DFT results

Formula	System	Theory	Ti–N(amine) distance [angstrom]	Ti–oxo bond length [angstrom]	Shortest bond distance r(Ti–OH) [angstrom]	Longest Ti–OH bond [angstrom]	Ti–Ow bond distance [angstrom]
aqueous [TiO(C2H4NO2)(OH)3(H2O)]²⁻	distorted octahedral, singlet, ligand bound by 1 amine N; ligand, in any protonation state: glycinate	B3LYP-D4/C-PCM with no outer waters	2.308	1.684	1.959	1.968	2.667